When the (110) surface plane of monoclinic CaZnP (No. 12) (14.9 Å slab) is calculated with HSE06 hybrid DFT, the theoretical bandgap is 0.0 eV.